Calculations on an O atom (bonded to 4 Zn; 3.81 Å from the defect) at interstitial H (charge -1; as H on metal; nearest metals Zn at 1.6 Å, Zn at 1.8 Å, Zn at 2.6 Å, Ga at 2.9 Å and Zn at 3.2 Å) in amorphous Ga-Zn oxide (Ga:Zn = 1:5) with r2SCAN (remark: such values missed their lab check; a learned potential made the glass; usually not the lowest form at this charge) yield an electric quadrupole coupling constant C_Q of the O-17 nucleus of 2.74 MHz and a ηQ of 0.63.

With PBE0-D3(BJ), we obtain for gaseous Ta(OH)5 an electric dipole moment of 1.32 D, an energy of the highest occupied molecular orbital of -8.68 eV, a calculated energy difference between the LUMO and the HOMO of 7.77 eV, a ZPE of 174.5 kJ mol⁻¹, a standard entropy S° at 298 K of 407 J/(mol K) and a harmonic frequency of the mode with the highest IR intensity of 632 cm^-1.